Within HSE06-D3(BJ)//r2SCAN+rVV10, the reaction O-H* + HfCl4 → O-HfCl3* + HCl at a full inhibitor layer of CF3COOH (bound by CF3COOH + OH* → C2O2F3* + H2O; 3.4 per nm²) on amorphous SiO2 surface with an OH density of 4.1 nm⁻² (in-plane cell area 1.45 nm²) (remark: not checked against measurements; one patch of a glass that a learned potential made; the slab has a lower form) is found to have a transition-state energy (relative to the separated reactants) of 0.83 eV, an activation barrier (from the adsorbed state) of 1.48 eV, a shift of the transition-state energy by the inhibitor (inhibited less uninhibited surface, each at its best site) of 1.56 eV, a reaction energy (from the separated reactants to the adsorbed products) of 0.79 eV and a reaction energy (from the separated reactants to the separated products) of 0.65 eV.